DFT results

crystal  symmetry  case  method  remark  surface energy [J/m²]
Sn2CGe(11-20)  R3m  7.7 Å film  PET-MAD-S 1.6 (machine-learned potential)  -  0.67
Y3In2N5(11-20)  R-3m  5.2 Å film  PET-OMat-S (machine-learned potential)  -  1.94
AlVC2  R3m  (11-20) surface, 9.8 Å film  DFT-LDA  doubtful: it includes the strain energy of another functional's geometry  2.30
Sr2Pb3(100)  P4/mbm  16.9 Å film  GGA-PBE  -  0.48